Calculated properties

1. monoclinic Al<sub>2</sub>InN<sub>3</sub> [No. 9]: HISS calculated band gap 4.02 eV
2. Au2Ga2Se3Te [C2]: DFT (PBEsol) (remark: doubtful: the gap is so narrow that the bands may be inverted) hole mass (harmonic mean over directions) 0.363 m_e
3. monoclinic AuPd<sub>4</sub>Sn [No. 12], +0.75% uniaxial strain along [001]: DFT (r2SCAN) lowest optical phonon at the zone centre (negative if imaginary) 93.65 cm⁻¹
4. trigonal S<sub>5</sub>TeV<sub>2</sub>Zr [No. 156], on the lattice of V2MoS5Te: HISS largest spin moment on one atom 1.431 μB
5. FePdPt2 [P4/mmm], +1.5% uniaxial strain along [110]: hybrid DFT (HSE06) (remark: doubtful) spin polarisation near the Fermi level -36.77 %
6. rhombohedral As<sub>4</sub>Ga<sub>3</sub>In<sub>4</sub>P<sub>3</sub> [No. 160], -1.5% uniaxial strain along [0001]: PET-OMat-S (machine-learned potential) lowest optical phonon at the zone centre (negative if imaginary) 28.02 cm⁻¹
7. Cu2CdSiSSe3 [Cm], +1.6% uniaxial strain along [100]: PET-MAD-S 1.6+D3(BJ) (machine-learned potential) (remark: without LO-TO splitting) top optical phonon 449 cm⁻¹
8. tetragonal GeRhSi<sub>2</sub>Sr [No. 107]: DFT (r2SCAN) lattice constant a 4.273 Å, lattice constant c 10.26 Å, density 5.662 g/cm³, mean distance to the nearest neighbour 2.561 Å
9. wurtzite ZnO [P63mc], -0.8% biaxial strain in the (11-20) plane: hybrid DFT (HSE06) calculated smallest direct gap 2.347 eV [lab value: unstrained ZnO (P63mc): band gap 3.2 eV (300 K)]
10. Sr6SnPbNF [F-43m]: hybrid DFT (HSE06) calculated band gap 0.35 eV
11. hexagonal NiSnTi [No. 194]: r2SCAN-L (remark: doubtful: it includes the strain energy of another functional's geometry) energy of formation -0.35 eV per atom
12. monoclinic ordered Hf<sub>0.25</sub>Zr<sub>0.25</sub>Ti<sub>0.5</sub>NiGe [No. 6], +3.38% shear strain between [010] and [001]: vdW-DF-cx calculated smallest direct gap 0.508 eV